Zr8NO2(10-10) surface (space group P-3m1, No. 164) (11.7 Å thick film) was studied in r2SCAN meta-GGA, where its DOS within ~0.2 eV of E_F equals 0.871 states/eV per atom. Within PBEsol+U, a film, in (001) orientation, of CmAs (thickness ≈ 12 Å) is found to have a DOS within ~0.2 eV of E_F of 0.173 states/eV per atom, a spin polarization around the Fermi energy of 33.00 % and a maximum spin magnetic moment on a single atom of 6.745 Bohr magnetons.